Task: estimate the r2SCAN+rVV10 result for the reaction Si3H8(g) → Si3H7* + H* (dissociative adsorption) at the two atoms of one dimer (bare Si and bare Si) on otherwise H-covered Si(001)-2×1 (2.36 nm² cell) (remark: its k-points omit Γ, so the gap may be too wide).
Answer: energy of the slab's highest occupied state with respect to vacuum prior to reaction -5.15 eV and E_LUMO − E_vac of the slab before reaction -3.98 eV

Task: estimate the HSE06//r2SCAN+rVV10 result for HCl-modified hydroxylated α-quartz SiO2(0001), starting from 9.7 geminal silanols per nm² and adsorbing 2.8 HCl per nm² (1.44 nm² cell).
Answer: energy of the slab's highest occupied electronic state, with the vacuum level at zero -9.20 eV and E_LUMO − E_vac of the slab -2.08 eV